With PBEsol, we obtain for tetragonal ScMoMnCo [P4mm] a formation energy of -0.04 eV per atom.
With LAK, we obtain for hexagonal YNiAl [P-62m] a formation energy of -0.54 eV per atom.
Calculations on Ti2PtPdSi4 [Pm] with PBE yield a formation energy of -0.49 eV per atom.
With LAK, we obtain for orthorhombic PbAl2SnO6 [Imm2] (remark: doubtful: it includes the strain energy of another functional's geometry) a formation energy of -2.30 eV per atom.
Calculations on hexagonal indium monoselenide [P6_3mc] with revTPSS (remark: doubtful: it includes the strain energy of another functional's geometry) yield a formation energy of -0.25 eV per atom. As measured, InSe (phase not stated) has a formation enthalpy of -28.2 kcal/mol (298 K, combustion calorimetry).
Calculations on baddeleyite titanium dioxide with r²SCAN (remark: doubtful: it includes the strain energy of another functional's geometry) yield a formation energy of -3.29 eV per atom. Experimentally, TiO2 (tetragonal (γ)) has a formation enthalpy of -944 kJ/mol (298 K).
With PW91, we obtain for tetragonal AgLiCaS2 [I-4m2] (remark: doubtful: it includes the strain energy of another functional's geometry) a formation energy of -0.76 eV per atom.
With PBE, we obtain for cubic magnesium iron hydride [Fm-3m] a formation energy of -0.29 eV per atom. Measurements on Mg2FeH6 (Fm-3m) find a formation enthalpy of -247.2 kJ/mol, or -0.2847 eV/atom.
With PBE, we obtain for tetragonal Co2IrPd2Si5 [P4mm] (remark: doubtful: it includes the strain energy of another functional's geometry) a formation energy of -0.28 eV per atom.
With PBEsol, we obtain for cubic La3Sb5O12 [I-43m] a formation energy of -2.23 eV per atom.
Calculations on monoclinic Si2CGe [Cm] with PBE (remark: doubtful: it includes the strain energy of another functional's geometry) yield a formation energy of 0.22 eV per atom.
With PBE+U, we obtain for rhombohedral K2Mn3ZrF12 [R-3m] a formation energy of -3.29 eV per atom.